{"compound": "tetragonal Sc₃RuAg₂", "space_group": "P4/mmm, no. 123", "method": "r2SCAN meta-GGA", "volume per atom [A^3/atom]": 19}
{"compound": "Ba2CaSr3F6", "space_group": "C2/m", "method": "r2SCAN+SOC", "volume per atom [A^3/atom]": 26}